bare Ru(0001) surface, RuO4 adsorbed on a full inhibitor layer of octylphosphonic acid (bound by OctPO3H2 → PC8H18O3* + ½ H2; 5.7 per nm²), 1.57 nm² periodic slab model by r²SCAN+rVV10 => shortest distance from the molecule's O to an inhibitor's H 2.46 Å, height of the precursor's Ru above the undisturbed layer's top heavy atom 1.7 Å, net Bader charge of the adsorbed molecule -0.38 e
amorphous SiO$_{2}$ surface bearing 4.1 OH groups per nm², bis(ethylcyclopentadienyl)ruthenium adsorbed on a full inhibitor layer of benzoic acid (bound by PhCOOH + OH* → C7H5O2* + H2O; 3.4 per nm²), less one molecule per cell,, surface cell area 1.45 nm², p = 10 Pa by transition-state theory on HSE06-D3(BJ)//r²SCAN+rVV10 (remark: not checked against measurements; one patch of a glass that a learned potential made; the slab has a lower form; with estimated vibrations) => log10 of the equilibrium fractional coverage by the intact molecule, ignoring reactions (250 °C) -3.1
unpassivated a-Al$_{2}$O$_{3}$ slab without adsorbates, reaction [C6H5N]H* + Ru(EtCp)2 → [C6H5N]Ru(EtCp)* + EtCpH (Ru(EtCp)2 = bis(ethylcyclopentadienyl)ruthenium) at a full inhibitor layer of aniline (bound by aniline → C6H6N* + H*; 2.7 per nm²), 1.11 nm² periodic slab model by HSE06-D3(BJ)//r²SCAN+rVV10 (remark: not checked against measurements; one patch of a glass that a learned potential made) => reaction energy (from the separated reactants to the adsorbed products) 1.42 eV
amorphous HfO2 with 6.7 OH per nm², reaction OctSH → C8H17S* + H* (by S-H scission; OctSH = 1-octanethiol), 2.39 nm² cell by r²SCAN+rVV10 (remark: one patch of a glass that a learned potential made) => Bader charge of the reacting Hf atom at the transition state 2.69 e, Bader charge of the reacting O atom at the transition state -1.23 e, Bader charge of the reacting S atom at the transition state -0.55 e, Bader charge of the reacting H atom at the transition state 0.47 e
molybdenum (110) surface with an ordered (2×1) oxygen adlayer in three-fold hollows at half-monolayer coverage, reaction Ru(tmm)(CO)3 → RuC6H6O2* + CO* (Ru(tmm)(CO)3 = tricarbonyl(trimethylenemethane)ruthenium) at a full inhibitor layer of (dimethylamino)trimethylsilane (bound by SiMe3(NMe2) → SiC3H9* + C2H6N*; 1.1 per nm²), less one molecule per cell,, 1.82 nm² periodic slab model by rev-vdW-DF2//r²SCAN+rVV10 (remark: not checked against measurements) => reaction energy (from the separated reactants to the adsorbed products) -0.56 eV
bare W(110) surface, H2 adsorbed on a full inhibitor layer of diethyl sulfide (bound by Et2S → C2H5S* + C2H5*; 2.7 per nm²), 1.48 nm² periodic slab model by r²SCAN+rVV10 (remark: this method missed its lab check on layers' densities and losses; the reference surface relaxed to a lower form) => molecular adsorption energy (negative if bound) -0.03 eV
bare Co(0001) surface, reaction C5H14NSi* → CH3* + C4H11NSi* at a full inhibitor layer of (dimethylamino)trimethylsilane (bound by SiMe3(NMe2) → SiC5H14N* + ½ H2; 2.0 per nm²), 1.47 nm² periodic slab model by transition-state theory on r²SCAN+rVV10 (remark: this method missed its lab check on layers' densities and losses; the products may lie far above their lowest places; with estimated vibrations) => log10 of the reverse rate constant in s⁻¹ (250 °C) 4.0
hydroxylated hexagonal La$_{2}$O$_{3}$(0001) (10.0 OH/nm²), reaction [C6H6N]* + Ru(EtCp)2 → EtCp* + [C6H6N]Ru(EtCp) (Ru(EtCp)2 = bis(ethylcyclopentadienyl)ruthenium) at a full inhibitor layer of aniline (bound by aniline + OH* → C6H6N* + H2O; 3.3 per nm²), less one molecule per cell,, surface cell area 1.20 nm², p = 10 Pa by transition-state theory on ωB97M-V//r²SCAN+rVV10 (remark: not checked against measurements; from a constrained structure, not a true saddle; the constraint may raise the top; the slab has a lower form; the surface has many forms, and lower ones may exist; the true top may be higher; with estimated vibrations) => log10 of the net rate per site in s⁻¹, ignoring competing reactions (150 °C) -41.2, log10 of the net rate per site in s⁻¹, ignoring competing reactions (250 °C) -33.6, log10 of the net rate per site in s⁻¹, ignoring competing reactions (350 °C) -28.5
clean TiN (100) facet, reaction Ru(tmm)(CO)3 → Ru(tmm)(CO)2* + CO* (Ru(tmm)(CO)3 = tricarbonyl(trimethylenemethane)ruthenium) at a full inhibitor layer of phenylphosphonic acid (bound by PhPO3H2 → PC6H6O3* + ½ H2; 4.5 per nm²), 1.78 nm² periodic slab model by r²SCAN+rVV10 (remark: not checked against measurements; from a constrained structure, not a true saddle; its electronic state is in doubt) => activation barrier (from the adsorbed state) 4.23 eV
Ge(100)-(2×1), with one H on each dimer atom, reaction Ge-H* + MoF6 → Ge-F* + MoHF5, 1.28 nm² cell by r²SCAN+rVV10 (remark: not checked against measurements) => reaction energy (from the separated reactants to the adsorbed products) 0.09 eV, reaction energy (from the separated reactants to the separated products) 0.93 eV, desorption energy of the gaseous product 0.84 eV
AlN(0001), with NH2 on three in four of the top Al atoms and NH3 on the rest, carrying the product of N-H* + MoO2(acac)2 → N-MoO(OH)(acac)2*, reaction MoO(OH)(acac)2* + H2 → (MoO(OH)(acac)2·H2)* (with its H-H bond parted), 1.00 nm² cell, gas at 10 Pa by transition-state theory on rev-vdW-DF2//r²SCAN+rVV10 (remark: not checked against measurements; its electronic state is in doubt; the path was followed in a higher electronic state; the polar slab has an unscreened field; the precursor's own reaction is doubtful; the product can fall back, so it assumes a further step that takes 1 s; the reference surface relaxed to a lower form; with estimated vibrations) => log10 of the net rate per site in s⁻¹, ignoring competing reactions (150 °C) -14.3, log10 of the net rate per site in s⁻¹, ignoring competing reactions (250 °C) -12.8, log10 of the net rate per site in s⁻¹, ignoring competing reactions (350 °C) -12.4, log10 of the net rate per site in s⁻¹, ignoring competing reactions (450 °C) -12.1
a-Si$_{3}$N$_{4}$ with 4.3 NH$_{2}$/nm² and 4.3 NH/nm², reaction [C6H5O]* + HfCl4 → Cl* + [C6H5O]HfCl3 at a full inhibitor layer of phenol (bound by phenol → C6H5O* + H*; 1.7 per nm²), surface cell area 1.16 nm², p = 10 Pa by transition-state theory on optB88-vdW//r²SCAN+rVV10 (remark: not checked against measurements; its edge-sharing tetrahedra may be unusually reactive; one patch of a glass that a learned potential made; the slab has a lower form; with estimated vibrations) => log10 of the net rate per site in s⁻¹, ignoring competing reactions (150 °C) -11.4, log10 of the net rate per site in s⁻¹, ignoring competing reactions (250 °C) -6.7, log10 of the net rate per site in s⁻¹, ignoring competing reactions (350 °C) -3.5
bare Cu(111) surface, reaction [C4H7O2]* + HfCl4 → Cl* + [C4H7O2]HfCl3* at a full inhibitor layer of butanoic acid (bound by nPrCOOH → C4H7O2* + ½ H2; 6.1 per nm²), surface cell area 1.48 nm², p = 10 Pa by transition-state theory on rev-vdW-DF2//r²SCAN+rVV10 (remark: not checked against measurements; from a constrained structure, not a true saddle; the product can fall back, so it assumes a further step that takes 1 s; the top may be a constrained point on the way into the layer; with estimated vibrations) => log10 of the net rate per site in s⁻¹, ignoring competing reactions (150 °C) -19.5, log10 of the net rate per site in s⁻¹, ignoring competing reactions (250 °C) -17.7, log10 of the net rate per site in s⁻¹, ignoring competing reactions (350 °C) -17.0
amorphous WO3 with 4.1 OH per nm² (a model of tungsten's native oxide), carrying the product of O-H* + Ru(EtCp)(dmpd) → O-Ru(EtCp)* + Hdmpd, reaction Ru(EtCp)* + H2 → RuH(EtCp)* + H* (with that H on an atom that held the fragment), 1.46 nm² cell, gas at 10 Pa by transition-state theory on rev-vdW-DF2//r²SCAN+rVV10 (remark: not checked against measurements; one patch of a glass that a learned potential made; the adsorbed and transition states count from slightly different forms of the surface; the precursor's own reaction is doubtful; the reference surface relaxed to a lower form) => log10 of the rate constant of the reaction from the adsorbed state in s⁻¹ (250 °C) 1.9
wurtzite-type CoO(0001) surface with a bridging OH coverage of 5.7 nm⁻² (model of the native oxide of Co), reaction O-H* + Mo(C6H6)2 → O-Mo(C6H6)(C6H6·H)*, 1.40 nm² periodic slab model by r²SCAN+rVV10 (remark: not checked against measurements; a structure isn't fully relaxed) => reaction energy (from the separated reactants to the adsorbed products, with the surface annealed) -0.29 eV
wurtzite-phase ZnO(0001) hydroxylated to a coverage of 5.6 bridge-bonded OH per nm², reaction MoCl5 → MoCl3* + Cl* + Cl* (in which further bonds part too), 1.08 nm² periodic slab model by optB88-vdW//r²SCAN+rVV10 (remark: r2SCAN+rVV10 missed its lab check on barriers; a lower path may exist; other bonds change too; the polar slab has an unscreened field) => transition-state energy (relative to the separated reactants) -3.98 eV
amorphous MoO3 with 4.1 OH per nm² (a model of molybdenum's native oxide), reaction [C5H5N]* + Ru(tmm)(CO)3 → [C5H5N]Ru(tmm)(CO)2* + CO (Ru(tmm)(CO)3 = tricarbonyl(trimethylenemethane)ruthenium) at a full inhibitor layer of pyridine (bound by pyridine → C5H4N* + H*; 2.0 per nm²), less one molecule per cell,, 1.46 nm² cell by optB88-vdW//r²SCAN+rVV10 (remark: not checked against measurements; a structure isn't fully relaxed; from a constrained structure, not a true saddle; one patch of a glass that a learned potential made) => transition-state energy (relative to the separated reactants) 1.53 eV, activation barrier (from the adsorbed state) 2.45 eV